With hybrid DFT (HSE06), we obtain for substitutional Mg on the Li site in Rb5LiO2Te [P4/mmm, #123] a (+1/0) level relative to the valence band maximum of 1.31 eV and a (+1/0) level's depth below the conduction band minimum of 0.64 eV.
Calculations on a neutral vacant Al site in BaNi2Al9 [P6/mmm, #191] (site 3f at 0.5 0 0, Al-rich) with DFT (r2SCAN) yield an unrelaxed defect formation energy of 0.90 eV and a variation of the total magnetic moment of 0.0 μ_B.
Calculations on the (111) surface plane of DyNiBi [F-43m, #216] (outermost layer Dy, subsurface Ni, from the bulk band edges) with hybrid DFT (HSE06) (remark: 4f levels left out) yield an E_vac − E_CBM of 2.8 eV.
With DFT (r2SCAN), we obtain for the (10-11) surface plane of BaRu2O6 [P-31m, #162] (outermost layer 2 O, subsurface Ru) an on-site magnetic moment μ of the outermost Ru atoms of 0.33 μ_B.
Calculations on substitutional Si on the N site in α-strontium cyanamide (site 4c at 0.42 0.25 0.32, in the growth that favours it most) with r2SCAN with HSE06 band edges (remark: further charges may be stable) yield a defect formation energy with EF halfway between the VBM and CBM of 4.33 eV.
Calculations on the (001) surface plane of Mo5SiB2 (molybdenum borosilicide) [I4/mcm, #140] (outermost layer Si, subsurface 2 Mo and, on the other side, outermost layer 2 Mo, subsurface MoB2) with DFT (r2SCAN) yield a surface energy γ̄ (mean of top and bottom surfaces) of 2.85 J/m2 and an azimuthally averaged mean surface stress (tensile > 0) of 1.9 N/m.
Calculations on the (001) surface plane of Dy4B4O11F2 [C2/c, #15] (outermost layer B, subsurface O and O, from the bulk band edges) with DFT (r2SCAN) (remark: 4f levels left out) yield an E_vac − E_CBM of 1.0 eV.
With hybrid DFT (HSE06), we obtain for an Ag-on-Zn antisite in AgZnGaS3 [Cm, #8] a (0/-1) level relative to the valence band maximum of 0.29 eV and a (0/-1) level's depth below the conduction band minimum of 1.64 eV.
Calculations on Mn on Sn's site in stannite Cu2CdSnSe4 [I-42m] (in the growth that favours it most) with r2SCAN with HSE06 band edges (remark: further charges may be stable) yield an E_f(q = -1, EF = E_VBM) of 1.58 eV and an E_f(q = -2, EF = E_VBM) of 1.99 eV.
Calculations on the (10-11) surface plane of Pd3Te2 [R32, #155] (outermost layer PdTe, subsurface Pd) with DFT (r2SCAN) yield a surface energy per unit area of 0.6 J/m2.
With DFT (r2SCAN), we obtain for the (0001) surface plane of NiAs-type titanium monoselenide [P63/mmc, #194] (outermost layer half a plane of Se, subsurface Ti) a displacement of surface selenium atoms away from the middle of the slab of -0.06 Å.
Calculations on an Au-on-Ba antisite in BaAuSF [Cmme, #67] with r2SCAN with HSE06 band edges (remark: further charges may be stable) yield a zero-phonon line energy E_ZPL for capture of a hole by the defect with charge -2 of 2.02 eV, a Franck–Condon relaxation energy on hole trapping by the -2 charge state of 0.59 eV, a ⟨ħω⟩ (h⁺ capture, initial q = -2) of 18 meV, a crossing-point barrier for nonradiative multiphonon hole capture by the center in charge state -2 of 0.85 eV, a photoluminescence peak energy for radiative recombination of a valence-band hole with the defect in charge state -2 of 1.42 eV and a spectral width of the emission at T = 300 K (h⁺ capture, initial q = -2) of 0.42 eV.
Calculations on the (10-14) surface plane of soda niter (sodium nitrate) (outermost layer O, subsurface NaNO, from the bulk band edges) with DFT (r2SCAN) yield a VBM depth below vacuum of 7.0 eV.
With hybrid DFT (HSE06), we obtain for substitutional vanadium on the Mg site in norsethite barium magnesium carbonate [R-3c, #167] a (+2/+1) level relative to the valence band maximum of 0.88 eV, a (+2/+1) level's depth below the conduction band minimum of 5.40 eV, a (+1/0) level relative to the valence band maximum of 3.18 eV, a (+1/0) level's depth below the conduction band minimum of 3.10 eV, a (0/-1) level relative to the valence band maximum of 5.68 eV and a (0/-1) level's depth below the conduction band minimum of 0.60 eV.
With r2SCAN+U, we obtain for the (001) surface of GaV2O5 [C2/c] (ending in half a plane of V over O, from the bulk band edges) an E_vac − E_CBM of 4.1 eV.
Calculations on the (101) surface plane of LiSi2B [P42/nmc, #137] (outermost layer Li, subsurface 2 Si, from the bulk band edges) with hybrid DFT (HSE06) yield an E_vac − E_CBM of 2.6 eV.